DFT-HSE06 predicts that FeAs4 [C2/c] has a calculated E_g of 1.37 eV.

r2SCAN+rVV10 gives C16H16BrF3O2 [P2_1] a calculated E_g of 3.31 eV.

DFT-HSE06 predicts that Li3Mn2PuSe6 [C2/m] has a calculated E_g of 0.00 eV.

DFT-HSE06 predicts that V(PO4)(OH) [P-1] has a calculated E_g of 2.63 eV.

DFT-HSE06 gives MnGe3Br8 [R-3m] a calculated E_g of 3.22 eV.

DFT-r2SCAN gives La5Ni2Al3 [Cmcm] a calculated E_g of 0.00 eV.

GW (G₀W₀@HSE06) gives Li8IrO6 [R-3] a calculated E_g of 2.60 eV.

DFT-HSE06 predicts that Ca2BiIrO6 [R-3] has a calculated E_g of 1.19 eV.

DFT-HSE06 predicts that Cu2VTe3 [P2_1/m] has a calculated E_g of 0.00 eV.

DFT-HSE06 predicts that KLaRhO3 [C2/m] has a calculated E_g of 0.00 eV.

DFT-HSE06 predicts that LiCdScF6 [P-31c] has a calculated E_g of 7.71 eV.

DFT-HSE06 predicts that Br (elemental bromine) [Cmce] has a calculated E_g of 2.51 eV.

DFT-HSE06 predicts that RbMgScSe3 [P2_1/m] has a calculated E_g of 2.76 eV.

r2SCAN+U gives Ca3YV4O12 [Pm] a calculated E_g of 0.00 eV.

DFT-HSE06 gives ScPSe [P4/nmm] a calculated E_g of 0.00 eV.

DFT-HSE06 predicts that Rb2PbCdBr6 [Fm-3m] has a calculated E_g of 2.61 eV.

r2SCAN+rVV10 gives Hg2SnBr8 [C2/m] a calculated E_g of 1.50 eV.

r2SCAN+rVV10 predicts that Y6CoTe2 [Amm2] has a calculated E_g of 0.00 eV.

DFT-HSE06 predicts that NbRuAs [F-43m] has a calculated E_g of 1.04 eV.

DFT-HSE06 predicts that SrPu(PO4)2 [C2/m] has a calculated E_g of 2.97 eV.

DFT-HSE06 predicts that Cu15Ti2V3S20 [P-42m] has a calculated E_g of 0.00 eV.

r2SCAN+rVV10 gives C15H26O3S [P1] a calculated E_g of 4.73 eV.

DFT-HSE06 predicts that C11H10MoNO4Pt [P-1] has a calculated E_g of 2.44 eV.

DFT-HSE06 gives CsReH2Cl8 [P-1] a calculated E_g of 1.27 eV.

DFT-HSE06 predicts that MnGa2Se2S2 [C2] has a calculated E_g of 3.12 eV.

DFT-HSE06 gives SrPtP2 [P2/m] a calculated E_g of 0.00 eV.

DFT-HSE06 gives LiNbIrAl [F-43m] a calculated E_g of 0.65 eV.

DFT-r2SCAN predicts that Ni5AuAl6 [Cmmm] has a calculated E_g of 0.00 eV.

DFT-HSE06 gives K2VSeS2 [P-1] a calculated E_g of 1.94 eV.

r2SCAN+rVV10 predicts that Na3Ce2AcS6 [C2/m] has a calculated E_g of 0.96 eV.

GW (G₀W₀@r2SCAN) predicts that Bi3NbO7 [C222_1] has a calculated E_g of 3.21 eV.

DFT-HSE06 predicts that RbScSnBr6 [P312] has a calculated E_g of 3.59 eV.